Calculated properties

Task: estimate the MACE-MPA-0 (machine-learned potential) result for AlGaIn2O4 (space group P-6m2, #187).
Answer: single-crystal elastic constant C44 35.37 GPa

Task: estimate the PBE result for NiPd (space group P-3m1) (-2.25% uniaxial strain along [1-100]).
Answer: average transverse strain 0.829 %

Q: What does optB88-vdW give for Sn3SiO8 (space group R-3) (-0.5% biaxial strain in the (0001) plane)?
A: The computed band gap Eg is 0.7 eV.

Q: What does HSE06@PBE give for GeO8Si2Sn (space group P1, #1)?
A: The computed minimum direct band gap is 5.138 eV.